Calculated properties

DFT-PBEsol run on ordered LaSe0.75S1.25 (P1, triclinic) finished: average volume per atom = 23.2 A^3/atom
DFT-r2SCAN run on orthorhombic perovskite strontium tin oxide (Pnma, orthorhombic), Br replacing O (Br_O) (4-fold site), 1 in 24 finished: length of lattice vector a = 5.758 Å, unit cell dimension b = 8.448 Å, c lattice constant = 5.763 Å, avg. dopant–NN distance (2 neighbors) = 2.535 Å, change in average atomic volume = 5.737 %
r2SCAN+SOC run on YScAu2Ga2 (P-3m1), (11-20) surface, 4.4 Å film finished: vacuum work function = 4.16 eV
DFT-r2SCAN run on Y5Ni2As (Fmmm, orthorhombic), neutral interstitial Y (Y_i), 32-atom cell finished: DOS near E_F (about ±0.4 eV) = 0.786 states/eV per atom
DFT-HSE06 run on CoPt4Pd (P4/mmm, tetragonal) finished: magnetic moment = 0.69 μB per atom
vdW-DF2 run on ordered W0.4Mo0.6S0.8Se1.2 (Cm, monoclinic), nanosheet, 1 layer finished: CBM depth below vacuum = 4.26 eV
r2SCAN+D3(BJ) run on gallium monoselenide (GaSe) (Amm2, orthorhombic) finished: length of lattice vector a = 16.05 Å, unit cell dimension b = 3.754 Å, c lattice constant = 6.500 Å, ρ_calc = 5.042 g/cm³, mean nearest-neighbor separation = 2.442 Å, mean Se–neighbor distance (3 nearest neighbors) = 2.457 Å [measured: GaSe (phase not stated): density 5.03 g/cm³ (298 K)]
optB86b-vdW run on Mg4Au2Zn (R-3m, rhombohedral), neutral missing Au atom (v_Au), 28-atom cell finished: DOS near E_F (about ±0.4 eV) = 0.338 states/eV per atom
rMS-RPBEl run on Sc4PSe2S (P2/m, monoclinic), neutral Se-on-S antisite (Se_S), 32-atom cell finished: DOS near E_F (about ±0.4 eV) = 0.439 states/eV per atom
DFT-r2SCAN run on Sr2Ag4BiSb3 (C222), Si substituting for Sb (4-fold site), 1 in 9 (remark: doubtful) finished: substitutional energy = 0.89 eV
PET-MAD-S 1.6 (machine-learned potential) run on K3NaCu2P2 (Pm), Rb substituting for K (site 2 of 3), 1 in 12 finished: substitutional energy = 0.25 eV
BLYP run on Sr3NbAl2O9 (P-3m1, trigonal) (remark: doubtful: it includes the strain energy of another functional's geometry) finished: formation energy = -2.98 eV/atom
DFT (LDA) run on hafnium(IV) sulfide (HfS2) (R-3m, rhombohedral) finished: average volume per atom = 21.5 A^3/atom
DFT (LDA) run on TaMoN (P4/nmm, tetragonal), Sb replacing Ta (Sb_Ta), 1 in 8 (remark: doubtful: it includes the strain energy of another functional's geometry) finished: substitutional energy = 5.33 eV
HISS run on BaMgAu2Zn (I-4m2, tetragonal), (100) facet, 8.7 Å film finished: vacuum work function = 3.33 eV
DFT-PBEsol run on Ba5P3 (P63/mcm, hexagonal) finished: formation energy = -0.94 eV/atom